Calculated properties

Compound  Case  Theory  Remark  Forward activation barrier from the adsorbed reactant [eV]
breakdown of Ir(CH$_2$CHCH$_2$)(CO)$_2$ already adsorbed on iridium (100) into Ir(CO)$_2$* and CH$_2$CHCH$_2$*  -  RPBE//rev-vdW-DF2  -  0.23
reaction iPr-amd* → CH3CH(CH3)NCCH3* + CH3CH(CH3)N* on Al-terminated NiAl(100)  iPr-amd: N,N'-diisopropylacetamidinate  r2SCAN+rVV10//rev-vdW-DF2  the same calculation in rev-vdW-DF2 missed its lab check  0.21
dissociation of adsorbed BF$_2$ into adsorbed BF and F on Rh(100)  -  RPBE//rev-vdW-DF2  -  0.86
MoOCl$_4$* → MoCl$_4$* + O* on Mo(110) precovered with 14.3 Al/nm²  cell cross-section 1.12 nm^2  RPBE//rev-vdW-DF2  it may split as it lands; the saddle has no imaginary mode on a rigid slab  0.49